| crystal | symmetry | system | method | result |
|---|---|---|---|---|
| RhAlCu2O4 | P2/m | temperature: 300 | DFT-r2SCAN | lattice thermal conductivity along [001] at 300 K obtained by solving the BTE with r2SCAN force constants 53.23 W/(m·K) |
| LiSi2As3 | Cmc21 | temperature: 300, grain: 50 | DFT-r2SCAN | lattice thermal conductivity along [001] at 300 K obtained by solving the BTE with r2SCAN force constants 16.12 W/(m·K); κ_L/κ_L,bulk for a grain size of 50 nm (r2SCAN, 300 K) 37 % |
| LiNbO3-type TiZnO3 | R3c | temperature: 300 | DFT-r2SCAN | lattice thermal conductivity along [001] at 300 K obtained by solving the BTE with r2SCAN force constants 5.71 W/(m·K) |